formula	space group	theory	compression modulus [GPa]
Ag1 Mg2 Y1	F-43m, no. 216	SevenNet-0 (machine-learned potential)	48
Ta3Si5C8	P3m1	PET-OMAD-S (machine-learned potential)	205
Au3 Pd4 Ta2	C2/m, no. 12	MACE-MPA-0 (machine-learned potential)	201
Ba1 Hf1 S3	Cmcm, no. 63	PET-OMAD-S (machine-learned potential)	58
Rh1 Sb1 Se4	C2/m, no. 12	PET-MAD-S 1.6+D3(BJ) (machine-learned potential)	42
Cu2Ag2Al3	P1	PET-MAD-S 1.6 (machine-learned potential)	96
ordered Ta1.5Nb0.5Mo	P4/mmm, no. 123	GGA-PBEsol	226
Ag1 Bi2 Pt1	P-3m1, no. 164	GGA-PBEsol	87